* α-alumina in R$\bar{3}$c, rhombohedral, missing Al atom ($\mathrm{v_{Al}}$), μ$_{tot}$(q = +1) = 2 μB, μ$_{tot}$(q = 0) = 3 μB, q = 0 in a metastable atomic configuration: HISS mass-weighted displacement ΔQ between charge states +1 and 0 4.95 amu^½ Å, largest atomic displacement between the +1 and 0 charge states 0.89 Å
* β-silicon nitride in P6$_3$/m, hexagonal, N self-interstitial ($\mathrm{N_{i}}$), total magnetic moment 0 μB for q = +1 and 1 μB for q = 0: HISS mass-weighted displacement ΔQ between charge states +1 and 0 1.07 amu^½ Å, largest atomic displacement between the +1 and 0 charge states 0.11 Å